Sn2Ge [Pnna, orthorhombic] by r2SCAN meta-GGA -> mass density 5.28 g/cm^3, decomposition energy (negative if stable) 59 meV/atom, E_coh 3.41 eV atom⁻¹
PaAsSe [P4/nmm, tetragonal] by DFT (PBEsol) -> mass density 9.96 g/cm^3, decomposition energy (negative if stable) 0 meV/atom, D(E_F) 1.49 per eV per atom
HfB2O5 [I4/mcm, tetragonal] by r2SCAN meta-GGA -> mass density 5.83 g/cm^3, E_coh 7.11 eV atom⁻¹
Sn3CoF3 [R3m, rhombohedral] by r²SCAN+rVV10 -> mass density 6.49 g/cm^3, E_coh 4.10 eV atom⁻¹